Calculated properties

InPt3Rh, (001) thin film, about 8 Å thick ({110} on the underlying tetragonal axes), with Ga for the outermost In by DFT (PBEsol) => work function 5.29 eV
In3PdIr2Mg3, (10-10) thin film, about 13 Å thick (on the ordered crystal's own axes), with Al for the outermost In by SOGGA => work function 4.01 eV
Sc3Hf2NbN6 (C2/m), (010) surface, 14.1 Å film by r²SCAN+D3(BJ) => work function 2.85 eV
(110) WTaSi4 surface (P4/mmm), 6.8 Å film by MS0 => work function 4.23 eV
(001) Ag8Pt surface (I4/mmm), 8.0 Å film by HISS => work function 4.21 eV
(001) PtV2 surface (Fmmm), 11.7 Å film by MGGAC => work function 4.93 eV
(100) Sn2AuPtSr surface (P4/nmm), 7.0 Å film by BLYP (remark: doubtful: the cell's symmetry or starting geometry may have kept it from a lower structure) => work function 3.20 eV
GaTi2N, (11-20) thin film, about 9 Å thick (on the ordered crystal's own axes) by DFT-LDA => work function 3.03 eV
Sc2Al3Ge2, (100) film, about 10 Å thick (on the ordered crystal's own axes), with Mg for the outermost Al by mBEEF => work function 3.51 eV
(101) Zn3Ni2Rh surface (P4/mmm), 8.3 Å film by HSE06 hybrid DFT => work function 4.20 eV
RuCoNi (C2/m), (100) surface, 20.9 Å film by DFT (PBEsol) => work function 4.75 eV
(100) Zn7Mg2Sr3 surface (C2/m), 14.0 Å film by SG4 => work function 2.95 eV
Ag2In2Sn (P4/mbm), (100) surface, 4.1 Å film by DFT (PBEsol) => work function 4.05 eV
PtGe2 (Pnnm), (110) surface, 4.2 Å film by WC (remark: doubtful) => work function 4.84 eV
TaNi (P4/nmm), (001) surface, 11.5 Å film by DFT (PBEsol) => work function 4.59 eV
BaAu2Sn (R-3m), (10-10) surface, 8.2 Å film by rMS-RPBEl => work function 3.16 eV
(010) Sc7Ge2Te2 surface (Imm2), 20.6 Å film by DFT (PBEsol) => work function 3.81 eV
(11-20) Pd2LaCaAs2 surface (P-3m1), 4.3 Å film by DFT (PBEsol) => work function 4.11 eV
Sc3CoIn (P63/mmc), (10-10) surface, 11.8 Å film by r²SCAN+rVV10 => work function 3.45 eV
(001) Ir6VTi5 surface (Immm), 6.1 Å film by r2SCAN meta-GGA => work function 4.44 eV
(101) CoFe4Si surface (P4/mmm), 10.6 Å film by r2SCAN meta-GGA => work function 4.00 eV
(100) Cu2PtMn surface (I4/mmm), 5.5 Å film by r2SCAN meta-GGA => work function 4.50 eV
(010) Rh6Zr5Sc surface (Cmmm), 13.8 Å film by r2SCAN meta-GGA => work function 3.95 eV
(110) WNbTa4 surface (P4/mmm), 9.2 Å film by r2SCAN meta-GGA => work function 4.80 eV